When NiO8Cl2 (space group R-3) is calculated with LDA+U, the magnetic moment per atom is 0.2 μB per atom.

When a VNbO4(100) slab (space group P-421m) (slab thickness = 4.7 Å) is calculated with RPBE, the magnetic moment per atom is 0.3 μB per atom.

We ran GGA-PBEsol on a CaCo2As2(101) slab (space group I4/mmm) (slab thickness = 3.7 Å) and found that its magnetic moment per atom is 0.0 μB per atom.

When the (010) surface of HfVO4 (space group Cmmm) (13.3 Å film) is calculated with GGA-PBE (remark: doubtful), the magnetic moment per atom is 0.2 μB per atom.

When a LiMnAs(100) slab (space group P4/nmm) (slab thickness = 9.6 Å) is calculated with GGA-PBEsol (remark: not the ground state), the magnetic moment per atom is 0.7 μB per atom.

When a thin (110)-oriented layer of NiFe (~9 Å slab cut parallel to {100} of the cubic parent structure, with Ru occupying the outermost Fe sites) is calculated with GGA-PBE, the magnetic moment per atom is 1.3 μB per atom.

We ran r²SCAN on a Fe5PtNi4(110) slab (space group Pmmm) (slab thickness = 4.2 Å) and found that its magnetic moment per atom is 1.9 μB per atom.

When the (100) surface of Cr2AsSb (space group Pmn21) (3.6 Å film) is calculated with GGA-PBEsol, the magnetic moment per atom is 1.3 μB per atom.

When a (001) film of TiSi (about 10 Å thick, with Al for the outermost Si) is calculated with GGA-PBE, the magnetic moment per atom is 0.2 μB per atom.

We ran r²SCAN on TaV3O8 (space group C2/m) and found that its magnetic moment per atom is 0.3 μB per atom.

When face-centered cubic cobalt is calculated with DFT-LDA, the magnetic moment per atom is 1.6 μB per atom. Measurements on it find a saturation moment per atom of 1.7 μB (close-packed cubic).

When a thin (001)-oriented layer of MnO (manganese(II) oxide) (~11 Å thick, outermost Mn replaced by Co) is calculated with GGA-PBEsol, the magnetic moment per atom is 1.9 μB per atom.